{"formula": "MoPt2-type WPt₂ (010)", "case": "9.9-Å-thick slab", "xc": "PBEsol", "work function [eV]": 5.21}
{"formula": "trigonal Na₂ThF₆ (112̄0)", "sg": "P3̄1m", "case": "11.3-Å-thick slab", "xc": "PBEsol", "calculated minimum direct energy gap [eV]": 6.075}
{"formula": "trigonal Zn₂Al₇ (101̄0)", "sg": "P3̄1m", "case": "12.7-Å-thick slab", "xc": "r2SCAN", "DOS near E_F (about ±0.2 eV) [states/eV per atom]": 0.404}
{"formula": "tetragonal Bi₂O₂BrI", "sg": "P4mm", "case": "two-dimensional (2D) nanosheet, layer count 2", "xc": "r2SCAN", "remark": "doubtful", "ionization energy [eV]": 6.82}
{"formula": "delafossite ScCuO2", "sg": "R-3m", "case": "Pt substituting for Sc, 1 in 7", "xc": "r2SCAN", "net spin magnetic moment per cell [μB]": 1, "maximum site-projected spin moment [μB]": 0.623}
{"formula": "V2Rh3", "sg": "Immm", "case": "(010) surface, 3.6 Å film", "xc": "HISS", "calculated energy band gap [eV]": 0.00}
{"formula": "trigonal TiMo₃S₂Te₆", "sg": "P3m1", "xc": "r2SCAN", "DOS near E_F (about ±0.4 eV) [states/eV per atom]": 0.259}
{"formula": "monoclinic CaGaAlS₄", "sg": "C2/c", "case": "Co(Ga) defect, substitution level 1/6", "xc": "r2SCAN", "unit-cell parameter a [Å]": 7.528, "unit cell dimension b [Å]": 11.30, "c-axis lattice parameter [Å]": 7.482, "average nearest-neighbor distance at the 4-coordinate dopant site [Å]": 2.257, "atomic volume change ΔΩ/Ω_0 [%]": -0.213}